DFT (LDA) gives a freestanding sheet of STaTe in #160 (5-layer) (remark: doubtful) a workfunction of 4.46 eV.
DFT-PBEsol predicts that the (101) surface of ThCr2Si2-type Co$_2$P$_2$Sr (slab thickness = 3.5 Å) has a workfunction of 4.57 eV.
DFT-PBE gives the (001) surface of C54 titanium disilicide in #70 (slab thickness = 6.4 Å) a workfunction of 3.79 eV. Experimentally, TiSi2 (Fddd) has a work function of 3.95 eV.
DFT-PBEsol predicts that N on a lattice site (N$_\text{C}$) in a sheet of carbon (C) (1 of 32 replaced) (remark: doubtful) has a workfunction of 3.55 eV.